Computed values

KMgAl2P3 (P63mc)
functional: HSE06
E_form: -0.65 eV atom⁻¹

Bi2Ni (Fm-3m, #225)
functional: optB88-vdW
E_form: 0.05 eV atom⁻¹